Calculated properties

tetragonal zirconium molybdenum germanide (ZrMo3Ge2) (I4mm, #107) (cell parameters taken from ZrTi3Ge2) was studied in r²SCAN, where its product of resistivity and electron mean free path along the c direction equals 10.54 10⁻¹⁶ Ω m².
Within GGA-PBEsol, tetragonal ScIn2Al intermetallic (P4/mmm, #123) (cell parameters taken from YIn2Al) is found to have a product of resistivity and electron mean free path along the c direction of 12.67 10⁻¹⁶ Ω m².
tetragonal Ni2PdZn3 intermetallic (P4/mmm, #123) was studied in r²SCAN, where its product of resistivity and electron mean free path along the c direction equals 18.73 10⁻¹⁶ Ω m².
Within r²SCAN, Zn2GaAl2 (I4/mmm) is found to have a product of resistivity and electron mean free path along the c direction of 15.98 10⁻¹⁶ Ω m².
Within r²SCAN, AgLa2Y (I-4m2) is found to have a product of resistivity and electron mean free path along the c direction of 16.96 10⁻¹⁶ Ω m².
Sc2MgZn (P4/mmm) was studied in r²SCAN, where its product of resistivity and electron mean free path along the c direction equals 16.10 10⁻¹⁶ Ω m².
tetragonal TiCd2 intermetallic (P4/nmm, #129) was studied in GGA-PBEsol, where its product of resistivity and electron mean free path along the c direction equals 17.40 10⁻¹⁶ Ω m², its Voigt-Reuss-Hill Poisson ratio ν_VRH equals 0.355, its v_L (polycrystal) equals 3.852 km/s, its v_t (polycrystal) equals 1.826 km/s and its elastic-constant Debye temperature T_D equals 229.5 K.
Within r²SCAN, tetragonal Lu2SbO2 (I4/mmm, #139) (cell parameters taken from La2SbO2) is found to have a product of resistivity and electron mean free path along the c direction of 28690 10⁻¹⁶ Ω m².